Computed values

compound  case  method  remark  d_min(Ar–Ge), q = +1 [Å]
orthorhombic GeSe  Ar in an interstitial position (Arᵢ)  HSE  this charge state isn't settled  2.80